Calculated properties

Ti₄GeC₂P in P6̄m2, +0.5% uniaxial strain parallel to [112̄0] by PBEsol → average volume per atom 12.7 Å³ per atom